With MS1, we obtain for ScZrPtPd (F-43m) (remark: doubtful: it includes the strain energy of another functional's geometry) a formation energy from the elements of -1.01 eV atom⁻¹.